With B2GP-PLYP-D3(BJ)//ωB97X-D3(BJ), we obtain for the gas-phase dissociative ionization e⁻ + MgCp(CF3) → MgCp⁺ + CF3 + 2 e⁻ (remark: not checked against measurements) a reaction threshold energy from thermochemistry at 0 K of 9.50 eV.

Calculations on dissociative electron attachment to gas-phase PCl₂(NiPr₂) producing PCl₂⁻ and NiPr₂ with ωB97M-V//ωB97X-D3(BJ) (remark: not checked against measurements) yield a reaction threshold energy from thermochemistry at 0 K of 1.52 eV.

Calculations on the gas-phase ion-pair formation e⁻ + SiF3(NMe2) → SiF3⁻ + NMe2⁺ (rearranged) + e⁻ with ωB97M-V//ωB97X-D3(BJ) (remark: not checked against measurements) yield a reaction threshold energy from thermochemistry at 0 K of 7.79 eV.

With PBE0-D3(BJ)//ωB97X-D3(BJ), we obtain for the gas-phase dissociative ionization e⁻ + WCl5(NiPr2) → WCl4(NiPr2)⁺ + Cl + 2 e⁻ (remark: not checked against measurements) a reaction threshold energy from thermochemistry at 0 K of 9.32 eV.

With B2GP-PLYP-D3(BJ)//ωB97X-D3(BJ), we obtain for the gas-phase ion-pair formation e⁻ + Zr(tBu)(OMe)3 → Zr(tBu)(OMe)2⁺ + OCH3⁻ + e⁻ (remark: not checked against measurements) a reaction threshold energy from thermochemistry at 0 K of 9.00 eV.

Calculations on the gas-phase dissociative electron attachment e⁻ + CrO2(OEt)2 → CrO(OEt)2 + O⁻ with PBE0-D3(BJ)//ωB97X-D3(BJ) (remark: not checked against measurements; the double hybrid and the other functionals disagree) yield a reaction threshold energy from thermochemistry at 0 K of 2.82 eV.

Calculations on the gas-phase ion-pair formation e⁻ + HfMe(NMe2)2 → HfMe(NMe2)⁻ + NMe2⁺ (rearranged) + e⁻ with ωB97M-V//ωB97X-D3(BJ) (remark: not checked against measurements) yield a reaction threshold energy from thermochemistry at 0 K of 9.43 eV.

Calculations on the gas-phase dissociative electron attachment e⁻ + Hf(NMe2)3(OSiH3) → Hf(NMe2)2(OSiH3) + NMe2⁻ with ωB97M-V//ωB97X-D3(BJ) (remark: not checked against measurements) yield a reaction threshold energy from thermochemistry at 0 K of 3.68 eV.

With CCSD(T)//ωB97X-D3(BJ), we obtain for the gas-phase dissociative electron attachment e⁻ + GeCl2(NEtMe) → GeCl(NEtMe) + Cl⁻ (remark: not checked against measurements) a reaction threshold energy from thermochemistry at 0 K of -1.63 eV.

Calculations on the gas-phase dissociative ionization e⁻ + ZrCl3(hmds) → ZrCl3 + hmds⁺ (rearranged) + 2 e⁻ (hmds: bis(trimethylsilyl)amido) with r2SCAN-D4//ωB97X-D3(BJ) (remark: not checked against measurements) yield a reaction threshold energy from thermochemistry at 0 K of 10.21 eV.

Calculations on the gas-phase dissociative ionization e⁻ + CoCp(PMe3) → CoCp⁺ + PMe3 + 2 e⁻ with ωB97M-V//ωB97X-D3(BJ) (remark: not checked against measurements) yield a reaction threshold energy from thermochemistry at 0 K of 8.59 eV.

Calculations on the gas-phase ion-pair formation e⁻ + SbCl3(NHMe2) → SbCl2(NHMe2)⁺ + Cl⁻ + e⁻ with PBE0-D3(BJ)//ωB97X-D3(BJ) (remark: not checked against measurements) yield a reaction threshold energy from thermochemistry at 0 K of 6.07 eV.

Calculations on the gas-phase dissociative electron attachment e⁻ + LaCl2(OEt) → LaCl(OEt)⁻ + Cl with PBE0-D3(BJ)//ωB97X-D3(BJ) (remark: not checked against measurements) yield a reaction threshold energy from thermochemistry at 0 K of 4.41 eV.

Calculations on the gas-phase dissociative ionization e⁻ + BMe2(Me-amd) → BMe(Me-amd) + CH3⁺ + 2 e⁻ (Me-amd: N,N'-dimethylacetamidinato) with B2GP-PLYP-D3(BJ)//ωB97X-D3(BJ) (remark: not checked against measurements) yield a reaction threshold energy from thermochemistry at 0 K of 13.15 eV.

Calculations on dissociative electron attachment to gas-phase Mn(CF₃)(CO)₄ producing Mn(CO)₄⁻ and CF₃ with ωB97M-V//ωB97X-D3(BJ) (remark: not checked against measurements; far from the other functionals; the double hybrid and the other functionals disagree) yield a reaction threshold energy from thermochemistry at 0 K of 1.04 eV.

Calculations on the gas-phase ion-pair formation e⁻ + Pt(OH)(dmap) → Pt(dmap)⁺ + OH⁻ + e⁻ (dmap: 1-dimethylamino-2-propoxo) with r2SCAN-D4//ωB97X-D3(BJ) (remark: not checked against measurements) yield a reaction threshold energy from thermochemistry at 0 K of 8.77 eV.